Calculated properties

the study of a defect (r2SCAN, against HSE06's band edges) predicts that the Hf_As defect in orthorhombic Ag3AsS4 [Pmn21] has a defect's formation energy in mid-gap, under the growth that favours it of 1.13 eV.